DFT results

rubidium tantalate (Pm-3m, no. 221) by PBEsol -> bulk modulus B0 202 GPa
ordered In0.25Ga0.75P0.5Sb0.5 (P3m1, no. 156) by PET-OMat-S (machine-learned potential) -> bulk modulus B0 52 GPa
Al3Ga4P4As3 (R3m, no. 160) by MACE-MPA-0 (machine-learned potential) -> bulk modulus B0 82 GPa
CdTlIr4Sr4Si2 (I4mm, no. 107) by PBEsol -> bulk modulus B0 52 GPa
AgNi (R-3m, no. 166) by PET-OMat-S (machine-learned potential) -> bulk modulus B0 125 GPa
Zn5CdSSe5 (Cm, no. 8) by r2SCAN -> bulk modulus B0 64 GPa
CuNa2RbO2 (I4/mmm, no. 139) by PBEsol -> bulk modulus B0 42 GPa
ZrTiSi2 (Amm2) by PET-MAD-S 1.6 (machine-learned potential) -> bulk modulus B0 135 GPa
Ta2WVC4 (Cmmm) by MACE-MPA-0 (machine-learned potential) -> bulk modulus B0 353 GPa
SnZrScN (P-3m1, no. 164) by PBEsol -> bulk modulus B0 135 GPa
Cu2N2C2SO (Pm, no. 6) by rVV10 -> bulk modulus B0 16 GPa
TlIrHfMg (F-43m, no. 216) by PBEsol+D3(BJ)-ATM -> bulk modulus B0 154 GPa